1. HfScAgSe2S2(110) slab in P4_122, slab: large: the study of adsorption in HSE06+D4 (starting from r²SCAN's structures) E_ads of CO (HSE06+D4) -0.72 eV
2. PdNiP4(010) slab in P2_1/c: the study of adsorption in HSE06+D4 (starting from r²SCAN+rVV10's structures) E_ads of CO (HSE06+D4) -0.43 eV